r2SCAN+D3(BJ) predicts that FrCuCl3 (C2/c) has a max. atomic spin moment ms of 0.582 μB.
PBEsol+SOC predicts that monoclinic H₄CoO₂Br₂ (C2/m, #12) has a max. atomic spin moment ms of 2.482 μB and a largest orbital moment magnitude on any atom of 0.198 μB.
r2SCANh gives a neutral niobium vacancy defect (Vac_{Nb}) in orthorhombic Sr₂LaNbN₄ (Pmn2₁, #31) (calculated in a cell of 32 atoms) (remark: doubtful: differences from other cells or methods may come from unequal k-meshes, smearings or other settings) a max. atomic spin moment ms of 1.567 μB.
HSE gives a (112̄0) slab of hexagonal Fe₂Co (P6̄m2, #187) (3.6 Å thick film) a max. atomic spin moment ms of 3.319 μB.
r²SCAN gives substitutional ruthenium on the hafnium site (Ru_{Hf}) in cotunnite HfO₂ (Pnma, #62) (substitution level 1/8) (remark: doubtful: differences from other cells or methods may come from unequal k-meshes, smearings or other settings) a max. atomic spin moment ms of 1.289 μB.
r2SCAN+rVV10 gives rhombohedral Mg₂CrCo₃S₈ (R3̄m, #166) (remark: not the ground state) a max. atomic spin moment ms of 2.802 μB.
DFT-LDA predicts that substitutional molybdenum on the tin site (Mo_{Sn}) in α-SnO (substitution level 1/16) (remark: doubtful: differences from other cells or methods may come from unequal k-meshes, smearings or other settings) has a max. atomic spin moment ms of 2.481 μB.
HSE gives monoclinic NiV₂O₆ (C2/c, #15) a max. atomic spin moment ms of 1.755 μB.
GGA-PBEsol gives a neutral Yb vacancy in Yb4Rh7As6 (Im-3m) (34-atom cell) a max. atomic spin moment ms of 0.240 μB.
r²SCAN gives the (11-20) surface of BaRhTeO6 (P312) (10.5 Å film) a max. atomic spin moment ms of 0.000 μB.
DFT-LDA gives orthorhombic Zn₂MnPN₄ (Fmm2, #42) a max. atomic spin moment ms of 3.546 μB.
r²SCAN gives MnZnF4 (Pnc2) (remark: not the ground state) a max. atomic spin moment ms of 4.398 μB.